Computed values

AlGaPAs [R3m] by DFT (PBE) (remark: doubtful: the cell and its end members may not have kept one structure) -> energy of mixing ΔE_mix (reference states: Al2PAs and Ga2PAs, both in space group R3m) 10.22 meV per atom
Al3GaP2As2 [R3m] by r2SCAN+rVV10 (remark: doubtful: the cell and its end members may not have kept one structure) -> energy of mixing ΔE_mix (reference states: Al2PAs and Ga2PAs, both in space group R3m) 5.831 meV per atom